C10H16MgO14 (P2/m)
functional: r2SCAN+rVV10
occupation n_1s per H atom: 0.4
occupied H 1s band centre relative to the VBM: -6.52 eV
occupation n_2p per C atom: 2.4
occupied C 2p band centre relative to the VBM: -4.95 eV
occupation n_2p per O atom: 4.9
occupied O 2p band centre relative to the VBM: -3.26 eV

Ti2NbGa (Cmcm)
functional: r2SCAN
occupation n_4p per Ga atom: 2.6
normalized first moment of the occupied Ga 4p projected density of states about EF: -2.41 eV

stannite CZGSe
functional: r2SCAN
occupation n_4p per Ge atom: 2.2
occupation n_4p per Se atom: 4.7
occupied Se 4p band centre relative to the VBM: -3.91 eV

Sr3Y2Ge3O12 (Ia-3d)
functional: r2SCAN
occupation n_2p per O atom: 5.1
occupied O 2p band centre relative to the VBM: -1.53 eV

Sc4GeN2S (P-6m2)
functional: r2SCAN
occupation n_3d per Sc atom: 1.7
normalized first moment of the occupied Sc 3d projected density of states about EF: -3.12 eV
occupation n_4s per Ge atom: 1.5
normalized first moment of the occupied Ge 4s projected density of states about EF: -8.47 eV
occupation n_4p per Ge atom: 3.0
normalized first moment of the occupied Ge 4p projected density of states about EF: -2.52 eV

ZrGa2Al (I-4m2)
functional: r2SCAN
occupation n_4d per Zr atom: 3.4
normalized first moment of the occupied Zr 4d projected density of states about EF: -1.97 eV
occupation n_4s per Ga atom: 1.1
normalized first moment of the occupied Ga 4s projected density of states about EF: -6.08 eV
occupation n_4p per Ga atom: 2.0
normalized first moment of the occupied Ga 4p projected density of states about EF: -3.18 eV

BaZn2SnCl8 (P-3)
functional: r2SCAN+rVV10
occupation n_5p per Sn atom: 1.3
occupation n_3p per Cl atom: 5.6
occupied Cl 3p band centre relative to the VBM: -2.67 eV

Ti2Cu2Zn (Cmmm)
functional: r2SCAN
occupation n_3d per Ti atom: 3.1
normalized first moment of the occupied Ti 3d projected density of states about EF: -1.57 eV
occupation n_3d per Cu atom: 9.7
normalized first moment of the occupied Cu 3d projected density of states about EF: -3.56 eV
occupation n_3d per Zn atom: 9.9
normalized first moment of the occupied Zn 3d projected density of states about EF: -7.35 eV

CuSb2Xe2F16 (P21/c)
functional: r2SCAN+U+rVV10
occupation n_5p per Xe atom: 4.6
occupied Xe 5p band centre relative to the VBM: -1.78 eV
occupation n_2p per F atom: 5.6
occupied F 2p band centre relative to the VBM: -2.58 eV

Ce3Ir2Cu2Si4 (Immm)
functional: r2SCAN
occupation n_3d per Cu atom: 9.6
normalized first moment of the occupied Cu 3d projected density of states about EF: -3.57 eV
occupation n_3p per Si atom: 2.9
normalized first moment of the occupied Si 3p projected density of states about EF: -3.19 eV

CaRh2GaSn (P4/nmm)
functional: r2SCAN
occupation n_4d per Rh atom: 8.6
normalized first moment of the occupied Rh 4d projected density of states about EF: -2.37 eV
occupation n_4s per Ga atom: 1.3
normalized first moment of the occupied Ga 4s projected density of states about EF: -6.80 eV
occupation n_4p per Ga atom: 2.2
normalized first moment of the occupied Ga 4p projected density of states about EF: -2.85 eV

YNiZn2 (Cmcm)
functional: r2SCAN
occupation n_4d per Y atom: 2.6
normalized first moment of the occupied Y 4d projected density of states about EF: -2.40 eV
occupation n_3d per Ni atom: 9.0
normalized first moment of the occupied Ni 3d projected density of states about EF: -1.84 eV
occupation n_3d per Zn atom: 9.9
normalized first moment of the occupied Zn 3d projected density of states about EF: -7.32 eV